Formula & Space group & Theory & Lowest q = 0 optical phonon frequency ν$_{opt}$ (minus sign if imaginary) [cm-1] \\
\hline
Sc3SiTe2 & Immm & rev-vdW-DF2 & 68.87 \\